According to r²SCAN+rVV10, pivalic acid adsorbed on Ru(0001) (clean surface) (lateral cell area: 1.01 nm²) has a μ_cell(after adsorption) − μ_cell(before adsorption), positive for the positive end outward of 0.57 e Å, a work-function shift on adsorption of -1.03 eV, a ZPE correction to E_ads of -0.01 eV and a molar entropy of adsorption (harmonic) at 250 °C and 1 bar of -177 J/(mol K).

According to r²SCAN on HSE06 geometries, Ag on the Si site (AgSi) in alpha-quartz SiO2 (charge 0, spin 1/2, about C2 symmetry, nucleus: Si with 4 O at 1.61 to 1.62 Å, 4.13 Å from the atom with the most spin, mean of 2 alike) (remark: HSE06, which gave the structure, may spread the hole too far; the isotropic part lacks core polarization) has a ²⁹Si isotropic hyperfine coupling constant of -0.69 MHz and a ²⁹Si anisotropic hyperfine parameter b (with A∥ = a + 2b) of -0.34 MHz.

At the LAK on r²SCAN geometries level, an O atom (bonded to 1 In, 1 Ga and 1 Zn at 1.84 to 2.11 Å) in amorphous InGaZnO4 of low density (5.24 g/cm³) (defect-free, quenched sample 4) (remark: such values missed their lab check; a learned potential made the glass) shows a ¹⁷O quadrupole coupling constant (C_Q) of 5.35 MHz.

According to rev-vdW-DF2, the reaction CH2NH2* → CH2* + NH2* on Al/Sc-terminated Al3Sc(111) (remark: this method missed its lab check) has an E_TS − E_IS, with the adsorbed reactant as initial state of 1.16 eV.